Calculated properties

the gas-phase dissociation SiHF2Br⁻ → SiF2Br⁻ + H; ωB97M-V//ωB97X-D3(BJ) (remark: not checked against measurements); dissociation energy (T = 0 K) 1.29 eV
gas-phase oxidative addition Rh(MeCp) + HI → RhH(MeCp)I; PBE0-D3(BJ)//ωB97X-D3(BJ) (remark: the same calculation in ωB97M-V missed its lab check on activation energies); activation enthalpy ΔH‡ at 298 K for the triplet pathway from isolated reactants -74.1 kJ/mol
reaction AlI* → Al* + I* on the Al/Rh-terminated RhAl(110) surface; rev-vdW-DF2 (remark: this method missed its lab check); E_a from the adsorbed reactant 0.44 eV; E_TS − E(gas-phase reactant) -2.66 eV
subsurface interstitial H under the stepped Ir(211) surface, the most weakly bound atom of an adsorbed layer of 9.6 H atoms/nm² (7 per cell), with the others left on the surface, most stable site 2.15 to 4.3 Å deep; rev-vdW-DF2; maximum displacement d_max of any host atom in response to all H in the supercell 0.09 Å; substrate deformation energy per supercell caused by all its H atoms 0.29 eV
otherwise hydrogen-terminated germanium (001)-2×1 surface in which the first atom shares its dimer with one phosphorus atom, reaction Cl* + H* → HCl(g) (recombinative desorption) at neighbouring atoms of two dimers in one row (Ge-Cl and Ge-H), no H on P, 2.56 nm² cell; r²SCAN+rVV10; zero-point vibrational energy (ZPVE) correction to the reaction energy for forming the separated products -0.06 eV
Si (space group P63/mmc), S on Si's site at the I3 (T2) stacking fault on (0001), charge 0; PBEsol on rescaled r²SCAN geometries (VASP) (remark: not checked against measurements); segregation energy at the site closest to the fault plane (negative = bound) 0.090 eV; segregation energy at the lowest-energy site near the fault (negative = bound) -0.017 eV
CH2C on the Si-terminated C49-TiSi2(021) surface (a < c < b); r²SCAN+rVV10//rev-vdW-DF2 (remark: the same calculation in rev-vdW-DF2 missed its lab check); formation energy with CH4(g) and H2(g) as reference states 2.38 eV
adsorbed Cl atom on IrAl(110) with mixed Al–Ir termination, 2.0 Cl atoms/nm², most stable site; rev-vdW-DF2; maximum host-atom displacement 0.13 Å; host-lattice strain energy 0.09 eV
Ce-substituted ZrO2 (monoclinic, P21/c) with a Ce cation fraction of 6.25%, clamped to the polar phase's (111) plane at +1% biaxial strain, in its own lowest orientation, one quasi-random Zr30Ce2O64 cell; r²SCAN+rVV10; effective coordination of Ce atoms 6.6; mean bond length around Ce 2.249 Å; effective coordination of Zr atoms 6.7; mean bond length around Zr 2.139 Å; effective coordination of O atoms 3.3; mean bond length around O 2.140 Å
the reaction C2H4* → CH2CH* + H* on Sc/Si-terminated ScSi(010) (axes c < a < b); optB88-vdW//rev-vdW-DF2 (remark: not checked against measurements); Δ_rE for separately adsorbed species 0.06 eV
hydroxylated monoclinic HfO2(-111), with 2.3 terminal OH and 2.3 bridging OH per nm², surface Hf atom (bonded to 6 O, and to N of the adsorbate; 1.8 Å below the adsorbate-free surface's top heavy atom; one of 2 alike) beside the adsorbed product of the step O-H* + Hf(NEtMe)4 → O-Hf(NEtMe)3* + HNEtMe, coverage 0.76 per nm²; r²SCAN+rVV10 (remark: the product may have lower forms); minimum Hf–O bond length 2.08 Å; distance from Hf to its farthest bonded O neighbor 2.27 Å; length of the Hf-N bond to the adsorbed species 2.38 Å
clean TiN (100) facet, reaction Si(nPr)Cl3 → SiC3H7Cl2* + Cl* (Si(nPr)Cl3 = trichloro(propyl)silane), 1.16 nm² cell, gas at 10 Pa; transition-state theory on rev-vdW-DF2//r²SCAN+rVV10 (remark: this method missed its lab check on sticking probabilities; its electronic state is in doubt; with estimated vibrations); Arrhenius activation energy E_a with the adsorbed state as initial state, T = 250 °C 1.24 eV; log10(k/s⁻¹) from the adsorbed state at 250 °C 1.1; base-10 logarithm of the reverse rate coefficient in s⁻¹ at 250 °C -5.4; log10 of the reaction probability at 250 °C -3.0
gas-phase reaction ZnH(NEt2) → Zn + HNEt2; PBE0-D3(BJ) (remark: not checked against measurements); enthalpy of activation, ΔH‡, at T = 298 K for one step 243.4 kJ/mol; activation entropy ΔS‡ at T = 298 K and p = 1 bar for a single step 4 J/(mol K)
bare Ru(0001) versus α-cristobalite SiO2(101) with 4.9 Si-H per nm², initial uptake of tricarbonyl(trimethylenemethane)ruthenium with no inhibitor, precursor at 10 Pa; transition-state theory on rev-vdW-DF2//r²SCAN+rVV10 (no better than guessing on published processes) (remark: this method missed its lab check on sticking probabilities; first steps on ideal surfaces, not a film's selectivity; this approach missed its lab check on selectivity; uptake on H-terminated cristobalite may be too high; uptake on Ru(0001) may be too high); log10 of the uptake rate on Ru(0001) over that on H-terminated cristobalite (150 °C) 22.6; log10 of the uptake rate on Ru(0001) over that on H-terminated cristobalite (250 °C) 18.9; log10 of the uptake rate on Ru(0001) over that on H-terminated cristobalite (350 °C) 16.3
dissociation of adsorbed SiHN(CH3)2 to adsorbed N(CH3)2 and SiH on Si-terminated TiSi(210) (lattice constants b < c < a); rev-vdW-DF2 (remark: not checked against measurements); Δ_rE for separately adsorbed species 0.56 eV
Zn(N(CH3)2)(C2H5) adsorbed on W(110); detailed balance with unit sticking on optB88-vdW//rev-vdW-DF2 (remark: the same calculation in rev-vdW-DF2 missed its lab check on binding energies; some starts fell apart, so it may be short-lived); log10 k_des (s⁻¹) at 200 °C -11.3; log10 k_des (s⁻¹) at 300 °C -6.2; log10 k_des (s⁻¹) at 400 °C -2.7
two-atom system of uncharged H and Sc in free space, lowest electronic state found, classical scattering by the repulsive part of the potential, by centre-of-mass energy; scalar-relativistic MP2 (remark: not checked against measurements); cross section for momentum transfer at an energy of 100 eV 0.809 Å²; cross section for momentum transfer at an energy of 300 eV 0.354 Å²; cross section for momentum transfer at an energy of 1000 eV 0.106 Å²; cross section for momentum transfer at an energy of 3000 eV 0.0282 Å²
gas-phase electron-impact dissociative ionization e + SOF3 → SF3⁺ + O + 2e; ωB97M-V//ωB97X-D3(BJ) (remark: not checked against measurements); thermodynamic threshold energy at 0 K 12.23 eV
nickel disilicide (space group No. 225), free-standing (110) slab, 0.76 nm thick,, 4 atomic layers; PBEsol on rescaled r²SCAN geometries (remark: this method missed its lab check on elements' work functions); WF 4.65 eV
the gas-phase dissociative ionization e⁻ + B(OiPr)3 → B(OiPr)2⁺ + OiPr + 2 e⁻; PBE0-D3(BJ)//ωB97X-D3(BJ) (remark: not checked against measurements); thermodynamic threshold energy at 0 K 11.15 eV
Ta (space group Im-3m), randomly placed interstitial B atoms, 3.0 per 100 lattice sites; DFT-PBEsol; N(E_F) 1.2 states/(eV atom)
amorphous In-Ga-Zn oxide (In:Ga:Zn = 1:1:2), 10 non-hydroxyl O atoms (those within 4 Å of the defect) at interstitial H (charge -1; as a hydroxyl; nearest metals Ga at 2.5 Å, In at 2.7 Å, Ga at 2.8 Å, In at 3.0 Å and Zn at 3.1 Å); DFT-r2SCAN (remark: not checked against measurements; a learned potential made the glass; the structure isn't a minimum in HSE06; metals trap two of the electrons, and in HSE06 such forms are almost never as stable as charge +1; includes a lasting rearrangement of the glass; without the cell's charged background, about 0.2 eV higher per unit of positive charge); mean initial-state ΔE_B(O 1s) relative to the same atoms with no defect 0.14 eV
the gas-phase dissociative ionization e⁻ + HfFCl2 → HfCl2⁺ + F + 2 e⁻; r²SCAN-D4//ωB97X-D3(BJ) (remark: not checked against measurements); thermodynamic threshold energy at 0 K 14.36 eV
amorphous In-Ga-O with In:Ga = 3:1, Ga atom (neighbours O at 1.81, 1.84 and 1.89 Å; nearest metal In at 2.95 Å; 1.78 Å from the defect) with the most spin in its sphere at an O vacancy (charge +1; the missing O was bonded to 3 In and 1 Ga; nearest metals Ga at 1.8 Å, In at 2.3 Å, In at 2.4 Å, In at 3.2 Å and In at 3.7 Å); DFT-r2SCAN (remark: a learned potential made the glass; it may ionize in a larger cell; this form is never the stable one in HSE06); s-orbital spin population in the atom's PAW sphere 0.074 electrons; p component of the local spin magnetization in the PAW sphere 0.077 electrons; d-orbital spin population in the atom's PAW sphere 0.008 electrons
bare Ru(0001), reaction Ru(tmm)(CO)3 → Ru(tmm)(CO)2* + CO* (Ru(tmm)(CO)3 = tricarbonyl(trimethylenemethane)ruthenium) at a full inhibitor layer of butanal (bound by butanal → C4H7O* + ½ H2; 3.8 per nm²), 1.57 nm² cell, gas at 10 Pa; transition-state theory on optB88-vdW//r²SCAN+rVV10 (remark: not checked against measurements; from a constrained structure, not a true saddle; the inhibitors move aside, over an unknown barrier; the top may be a constrained point on the way into the layer; with estimated vibrations); log₁₀ of the net reaction rate per surface site (s⁻¹) at 150 °C, side reactions ignored -15.0; log₁₀ of the net reaction rate per surface site (s⁻¹) at 250 °C, side reactions ignored -12.4; log₁₀ of the net reaction rate per surface site (s⁻¹) at 350 °C, side reactions ignored -10.6
the gas-phase reaction LaI2 → LaI + I; a collision-limit estimate on ωB97M-V//PBE0-D3(BJ) (remark: not checked against measurements; spin-contaminated; a ground state's spin is unsure); upper-bound log10 k(p→∞) at 200 °C, with k in s⁻¹ -24.3; upper-bound log10 k(p→∞) at 300 °C, with k in s⁻¹ -17.4; upper-bound log10 k(p→∞) at 400 °C, with k in s⁻¹ -12.6
Al,Nb-codoped polar orthorhombic HfO2 (Pca2₁) with 3.12% Al and 3.12% Nb on the cation sites, stress-free, one quasi-random Hf30AlNbO64 cell, single domain, axis 1 the long one and 3 along the polarization as counted from fluorite; DFT-HSE06 (remark: not checked against measurements); piezoelectric coefficient e33 -1.45 C/m2; piezoelectric coefficient e31 -2.43 C/m2; piezoelectric coefficient e32 -1.58 C/m2; piezoelectric coefficient e15 -0.43 C/m2; piezoelectric coefficient e24 0.58 C/m2
6-atom palladium nucleus on the graphene surface, lowest flat-lying form; r²SCAN+rVV10; minimum Pd-Pd interatomic distance in the cluster 2.64 Å; distance to the nearest surface C atom 2.14 Å; Bader net charge on the supported cluster (positive = electron-deficient) 0.54 e; Hirshfeld-partitioned net spin moment on the supported cluster 1.7 μ_B; cluster–substrate binding energy excluding the relaxation of the detached cluster (positive = bound) 3.39 eV
Cu2O(100) with 5.6 bridging OH per 100 Å² (model for the native oxide on copper), reaction RuCpEt(CO)2 → Ru(C5H5)(CO)2* + Et* (RuCpEt(CO)2 = dicarbonyl(cyclopentadienyl)(ethyl)ruthenium), 1.43 nm² cell, gas at 10 Pa; transition-state theory on r²SCAN+rVV10 (remark: this method missed its lab check on sticking probabilities; the path runs on past a lower product; the product can fall back, so it assumes a further step that takes 1 s; the saddle covers only part of the step; with estimated vibrations); log₁₀ of the net reaction rate per surface site (s⁻¹) at 150 °C, side reactions ignored -17.7; log₁₀ of the net reaction rate per surface site (s⁻¹) at 250 °C, side reactions ignored -17.2; log₁₀ of the net reaction rate per surface site (s⁻¹) at 350 °C, side reactions ignored -16.8; log₁₀ of the net reaction rate per surface site (s⁻¹) at 450 °C, side reactions ignored -16.5
one Zr atom on freestanding single-layer h-BN with an isolated N monovacancy; rev-vdW-DF2 on r²SCAN+rVV10 geometries (remark: the same calculation in r2SCAN+rVV10 missed its lab check; a lower state that displaces an atom of the sheet isn't counted); depth of the deepest binding site below the free-atom energy (positive if bound) 4.04 eV; most favourable site energy, adatom on the perfect sheet taken as zero -2.95 eV
SiHI3(a) → SiI3(a) + H(a) on the Si-terminated (112) face of the tetragonal polymorph of MoSi2; r²SCAN+rVV10//rev-vdW-DF2 (remark: the same calculation in rev-vdW-DF2 missed its lab check; further bonds break past the saddle); E_TS − E(gas-phase reactant) -0.46 eV
amorphous InGaZnO4 quenched at 270 K/ps, O atom (bonded to 2 Ga and 1 Zn; 3.56 Å from the defect) at an O vacancy (charge +2; the missing O was bonded to 1 Ga and 2 Zn; nearest metals Ga at 2.0 Å, Ga at 3.0 Å, Zn at 3.0 Å, Zn at 3.0 Å and Ga at 3.1 Å); HSE06 on r²SCAN geometries (remark: such values missed their lab check; a learned potential made the glass; includes a lasting rearrangement of the glass); nuclear quadrupole coupling constant C_Q of ¹⁷O 3.86 MHz